An added F atom (bonded to 1 Al at 1.74 Å; 1.5 Å into the amorphous Al2O3 from the interface) at an O vacancy with added 2 F (charge 0; 0.8 Å into the amorphous Al2O3 from the interface) in a stack of amorphous Al2O3 on cubic bixbyite In2O3(001) was studied in PBEsol ΔSCF on HSE06 geometries (remark: atoms' shifts narrowly missed their lab check; one small model of the interface; includes a wider rearrangement of the stack), where its core-level F 1s binding energy (from the valence band maximum of bixbyite In2O3, calibrated to one measured line) equals 683.04 eV.

Within r2SCAN on HSE06 geometries, the F_i-C_O associate in alpha-quartz SiO2 (charge 0, spin 1/2, about C1 symmetry, nucleus: O with 2 Si at 1.61 to 1.62 Å, 3.47 Å from the atom with the most spin) (remark: in a test radical the isotropic part was over 25% off the all-electron value) is found to have a ¹⁷O Fermi contact term of -2.52 MHz and an A_dip(¹⁷O) (A∥ = A_iso + 2A_dip) of -0.64 MHz.

Within ωB97M-V//ωB97X-D3(BJ), the gas-phase dissociative electron attachment e⁻ + Ir(NMe2)3 → Ir(NMe2)2⁻ + NMe2 (remark: not checked against measurements) is found to have a thermochemical reaction threshold ΔE(0 K) of 1.85 eV.

Within HSE06, a P_Al center in wurtzite AlN (charge -3, spin 1/2, about C1 symmetry, nucleus: Al with 4 N at 1.85 to 1.90 Å, 5.64 Å from the atom with the most spin) (remark: this charge is never the stable one) is found to have a ²⁷Al quadrupolar coupling constant of 3.27 MHz, an EFG asymmetry (V_xx − V_yy)/V_zz of 0.82, an integrated spin magnetization in the atom's Voronoi volume of 0.003 electrons, an integrated s spin density inside the atomic PAW sphere of 0.001 electrons and a PAW-sphere p spin population of the atom of 0.001 electrons.

The reaction Si-Si + HF → Si-F + H-Si of one molecule with one Si-Si bond in hydrogenated a-SiC containing 42 atom % H (Si40C44H60 supercell) (attack at Si bearing 3 C and 1 Si, leaving Si bearing 3 C and 1 Si at 101°, 110° and 119° to the reacting bond, one 2.47 Å bond chosen for low transition-state energy) was studied in PBE0-D3(BJ) on r2SCAN+rVV10 geometries (remark: the glass is a bond-switching model), where its calculated band gap E_g at Γ of the pristine host (no molecule present) equals 4.67 eV, its calculated reactant-state energy gap of the cell at the Gamma point (molecule alongside) equals 4.67 eV, its calculated E_g (Γ point, TS) equals 4.71 eV and its calculated Γ-point band gap of the product supercell equals 4.75 eV.

Within HSE06 (relaxed in HSE06), the O-site F dopant in a-InGaZnO4 (at an O site originally bonded to Ga at 1.92 Å, Zn at 2.00 Å, Ga at 2.11 Å, In at 2.25 Å) (remark: a learned potential made the glass; not checked against measurements; one site in one model) is found to have an incorporation energy of ½F2 into the O vacancy (initial charge 0, final charge +1, Fermi energy at the CBM, negative if exothermic) of -5.04 eV and an incorporation energy of ½F2 into the O vacancy (initial charge +2, final charge +1, Fermi energy at the CBM, negative if exothermic) of -4.73 eV.

Within ωB97M-V//ωB97X-D3(BJ), the fragmentation of gaseous IrO3⁺ to IrO2⁺ and a neutral O atom (remark: not checked against measurements; the double hybrid and the other functionals disagree; unsure, as CCSD(T) disagrees) is found to have a dissociation energy at 0 K of 4.06 eV.

Within r2SCAN+rVV10, Mo adatom on a free-standing 1T-HfSe2 monolayer with a nearest-neighbour Se divacancy across the layer, one vacancy in the top and one in the bottom face (TS for passing through the sheet) is found to have an out-of-plane distance from the centre plane of the sheet of 0.90 Å, a Bader charge of Mo of -0.33 e, a shortest Mo–Se interatomic distance of 2.59 Å, a shortest Mo–Hf interatomic distance of 2.59 Å and an E_def(sheet) of 1.20 eV.

Within PBE0-D3(BJ), gaseous SnMe3(NEt2) is found to have a r(Sn-C) between the central atom and the ligand of 2.143 Å, a r(Sn-N) between the central atom and the ligand of 2.054 Å, an intrinsic atomic orbital (IAO) charge of the central Sn atom of 1.25 e and an atoms-in-molecules (AIM) charge of the central Sn atom of 1.74 e.

Within RPBE, off-center F on Ta's site in Ta (Im-3m) (remark: not checked against measurements) is found to have a formation energy relative to the most stable F site of 0.95 eV.

an adatom of Zr on free-standing monolayer 1T-ZrSe2 was studied in HSE06 (remark: depends on the cell's size; not checked against measurements), where its formation enthalpy of the neutral defect relative to hcp Zr equals 0.69 eV, its energy of formation when neutral, zirconium-rich environment equals 0.69 eV and its energy of formation when neutral, selenium-rich environment equals 5.39 eV.

A C atom (in C4F4; bonded to F and C, and to Ni and Al of the surface) of reacted hexafluorobutadiene (split into 2 × F (on Al) and C4F4 (on Al and Ni)) on clean NiAl(110) (coverage 1.08 × 10¹⁴ cm⁻²) was studied in RPBE ΔSCF on r2SCAN+rVV10 geometries (remark: its lab check passed, but had no case like this; other products may be lower), where its BE(C 1s) relative to the Fermi edge with single-line experimental calibration equals 285.48 eV.

HfCl4 adsorbed on a full inhibitor layer of thiophene (bound by thiophene → C4H4S*; 2.7 per nm²) on W(110) (clean surface) (at a gas pressure of 10 Pa, in a 1.48 nm² simulation cell) was studied in transition-state theory on optB88-vdW//r2SCAN+rVV10 (remark: not checked against measurements; with estimated vibrations), where its log10 θ_mol,eq (fractional, non-reactive) at 250 °C equals -6.6.

an extra Ni atom in amorphous Al2O3 (charge +1, mean over cells) was studied in r2SCAN+rVV10 on r2SCAN geometries (remark: not checked against measurements; a learned potential made the glass; a lower path may be missing), where its migration barrier over 10 Å from the lowest-energy site equals 2.31 eV.

the third transition state in the aqueous cleavage of the Si-O bond of SiF3-OB(OH)2 (a cluster model of borosilicate glass) by HF (3 further explicit waters, etchant at 1 mol/L, associative path; at this point: H transfer) was studied in B3LYP-D4/C-PCM, where its Si-O bond distance (bond to the leaving group) equals 1.827 Å and its magnitude of the imaginary frequency ν‡ equals 545 cm-1.

the reaction PhEt* → cyclo[C(CH2CH2)CHCHCHCHCH]* + H* on Ru(10-15) (PhEt: ethylbenzene) was studied in r2SCAN+rVV10//rev-vdW-DF2 (remark: not checked against measurements), where its reaction energy with each species adsorbed separately equals -0.39 eV.